DFT results

Formula; Space group; Case; Theory; Remark; Heat of solution of bulk cobalt at the Cu-rich limit [eV]; Heat of solution of bulk cobalt at the Al-rich limit [eV]
CuAl2; I4/mcm; Co on Al's site, rich limits set by the pure elements or spontaneous vacancies, ignoring other compounds; r2SCAN; not checked against measurements; 0.52; 0.76